DFT results

Q: What does ωB97X-D3(BJ) give for gaseous P(NEt2)2(OH)⁺ (doublet, cation of: bis(diethylamino)(hydroxy)phosphine)?
A: The shortest distance from the central phosphorus atom to a ligand nitrogen atom is 1.614 Å, the longest P–N distance from the central atom to a ligand is 1.637 Å, the distance between the phosphorus and oxygen atoms is 1.601 Å, the bond angle ∠(N–P–N) is 111 deg, the smallest angle subtended at phosphorus by its nitrogen and oxygen neighbours is 101 deg and the maximum N-P-O angle is 113 deg.